DFT results

Rh2O3 (R-3c), (0001) surface, 9.3 Å film
functional: DFT (r2SCAN)
electron affinity (EA): 4.48 eV

ordered Sn0.5Si0.5O2 (P321)
functional: rSCAN
computed E_g: 2.93 eV

ordered Sn0.125Si0.375Ge0.5 (P-43m)
functional: DFT-PBE
formation energy: 0.07 eV per atom

Ca2Pd3Ge (R-3m), neutral Ge vacancy, 24-atom cell, from the pure elements
functional: DFT (r2SCAN)
defect formation energy: 2.66 eV

Cd3HgTe4 (P-43m)
functional: PET-MAD-S 1.6 (machine-learned potential)
Hill shear modulus: 8.12 GPa
Hill-averaged Young's modulus: 22.70 GPa
ΔH_mix relative to CdTe (F-43m) and HgTe (F-43m): 1.209 meV per atom
Poisson's ratio (Voigt–Reuss–Hill average): 0.399
polycrystalline longitudinal elastic wave velocity v_l: 2.794 km s⁻¹
polycrystalline transverse sound velocity: 1.147 km s⁻¹

Bi2InS2SbTe4 (Pm), nanosheet, 1 layer
functional: HSE06@PBE
computed direct band gap: 1.421 eV

mohite (dicopper tin trisulfide), (010) surface, 11.4 Å film
functional: SCAN
work function Φ: 5.10 eV

Ga2Al2GeO8 (C2/m), (001) surface, 7.6 Å film
functional: MS2
remark: doubtful: it includes the strain energy of another functional's geometry
surface energy per unit area: 1.32 J m⁻²

HfSnS4, Cl substituting for S (next to 2 Hf and 1 Sn) in a sheet, 6.25% Cl
functional: DFT-PBE
work function Φ: 5.65 eV

Bi2GeTe4 (R-3m)
functional: DFT (r2SCAN)
remark: doubtful: it includes the strain energy of another functional's geometry
formation energy: -0.18 eV per atom
measured: formation enthalpy -114 kJ/mol

Al6AsP4Sb (Cm)
functional: PET-MAD-S 1.6 (machine-learned potential)
bulk modulus K: 70 GPa

IrNiPd2Si2 (11-20) surface (P3m1), 7.9 Å film
functional: DFT-PBEsol
electronic density of states near the Fermi level (within about 0.2 eV): 0.542 states/eV per atom

HfSe2Te2Zr (P2/m), nanosheet, 1 layer
functional: PBE+D3(BJ)
work function Φ: 4.85 eV

xenotime-type lutetium phosphate (110) surface, 7.2 Å film
functional: HSE06@PBE
electron affinity (EA): 2.45 eV

GaP (gallium phosphide), P_i[0] center, 32-atom cell, Ga-rich
functional: DFT (LDA)
remark: doubtful: it includes the strain energy of another functional's geometry
defect formation energy: 4.65 eV

CoRuSi2V2 (100) surface (Pmn2_1), 5.5 Å film
functional: MACE-MPA-0 (machine-learned potential)
surface energy per unit area: 2.47 J m⁻²

SnGeSSe3 (Pm), neutral Se vacancy (site 2 of 6), 24-atom cell, from the pure elements
functional: PBE+D3(BJ)
defect formation energy: 1.30 eV

Hf2S8TiZr (P2/m)
functional: PBE+D3(BJ)
orientationally averaged effective hole mass (harmonic average): 0.555 m_e
ΔH_mix relative to Hf3ZrS8 (P2/m) and Ti3ZrS8 (P2/m): 10.48 meV per atom

Ni2GeSi (Pmc21), (010) surface, 16.9 Å film
functional: DFT-PBEsol
electronic density of states near the Fermi level (within about 0.2 eV): 0.427 states/eV per atom

YSc4GaN6 (C2)
functional: DFT-PBE
lattice constant a: 5.581 Å
unit cell dimension b: 9.656 Å
cell length c: 5.591 Å
theoretical density: 4.939 g/cm³
average nearest-neighbour interatomic distance: 2.227 Å
∠(a, c) of the conventional cell: 109.5 deg

Pb3S2Se (P-3m1), In_Pb center (next to 6 S), 1 in 12
functional: DFT-PBEsol
substitution energy: 0.51 eV

AgIO4 (001) surface (I4_1/a), 8.8 Å film
functional: DFT (LDA)
surface energy per unit area: 0.53 J m⁻²

NiSi2 (nickel disilicide) (P-3m1)
functional: MACE-MPA-0 (machine-learned potential)
formation energy: -0.10 eV per atom
measured: NiSi2 (Fm-3m): formation enthalpy -94.2 kJ/mol, or -0.325 eV/atom (298 K)

Sc2InAlN4 (C2/m), Sr substituting for Sc, 1 in 8
functional: DFT (LDA)
remark: doubtful: it includes the strain energy of another functional's geometry
substitution energy: 4.82 eV